Compound  Case  Method  Remark  Peak energy of the O K-edge absorption (5th of 5 peaks) [eV]
low-density a-InGaZnO4 model with ρ = 5.53 g·cm⁻³  O atom (neighbours Ga at 1.83 Å (which has 4 O), Zn at 2.05 Å (5 O), Zn at 2.20 Å (5 O), In at 2.27 Å (6 O); 3.55 Å from the defect) at an O vacancy (charge +2; the missing O was bonded to 1 In, 2 Ga and 1 Zn; nearest metals In at 2.4 Å, Ga at 2.5 Å, Zn at 2.5 Å, Ga at 2.7 Å and Ga at 3.3 Å), 1 eV broadening, energy scale calibrated to ZnO's measured peak  LAK with a full core hole on r2SCAN geometries  such values missed their lab check; a learned potential made the glass  543.3